| Crystal | Case | Theory | Bader charge of O (one atom 1.4 Å from the defect's centre) [e] | Bader charge of O (one atom 1.7 Å from the defect's centre) [e] | Bader charge of O (one atom 2.5 Å from the defect's centre) [e] | Bader charge of O (one atom 2.7 Å from the defect's centre) [e] | Bader charge of O (one atom 2.9 Å from the defect's centre, the lower in value of 2 sorts there) [e] | Bader charge of O (one atom 2.9 Å from the defect's centre, the higher in value of 2 sorts there) [e] |
|---|---|---|---|---|---|---|---|---|
| monoclinic hafnium dioxide | Mg(Hf)-Y(Hf) complex, charge state -1 | r2SCAN | -1.39 | -0.75 | -1.32 | -1.38 | -1.36 | -0.77 |